Simulation summary

V2PdAuS4 (space group P-3m1)
functional: HSE
calculated electronic band gap: 0.0 eV